| Compound | Symmetry | Method | Result |
|---|---|---|---|
| NiRh4Ir4 | I4/mmm | DFT (r2SCAN) | avg. Bader vol. (Ni) 9.8 Å³; avg. Bader vol. (Rh) 13.2 Å³; avg. Bader vol. (Ir) 14.9 Å³ |
| AgNiSe2 | R-3m | DFT (r2SCAN) | avg. Bader vol. (Ag) 18.6 Å³; avg. Bader vol. (Ni) 10.9 Å³; avg. Bader vol. (Se) 21.8 Å³ |
| RbFe2S3 | Cmcm | DFT (r2SCAN) | avg. Bader vol. (Rb) 28.5 Å³; avg. Bader vol. (Fe) 11.7 Å³; avg. Bader vol. (S) 31.1 Å³ |
| Cs2KLiTe2 | Ibam | r2SCAN+rVV10 | avg. Bader vol. (Cs) 43.1 Å³; avg. Bader vol. (K) 21.9 Å³; avg. Bader vol. (Li) 4.5 Å³; avg. Bader vol. (Te) 63.1 Å³ |
| BaThV2O8 | P-3m1 | DFT (r2SCAN) | avg. Bader vol. (Ba) 25.4 Å³; avg. Bader vol. (Th) 19.4 Å³; avg. Bader vol. (V) 7.7 Å³; avg. Bader vol. (O) 18.7 Å³ |
| NaPtO3 | R-3 | DFT (r2SCAN) | avg. Bader vol. (Na) 8.3 Å³; avg. Bader vol. (Pt) 12.1 Å³; avg. Bader vol. (O) 14.1 Å³ |
| rock-salt DySe | - | DFT (r2SCAN) | avg. Bader vol. (Dy) 17.2 Å³; avg. Bader vol. (Se) 29.9 Å³ |
| Y6As2PTe3 | C2/m | r2SCAN+rVV10 | avg. Bader vol. (Y) 16.2 Å³; avg. Bader vol. (As) 33.8 Å³; avg. Bader vol. (P) 31.9 Å³; avg. Bader vol. (Te) 39.8 Å³ |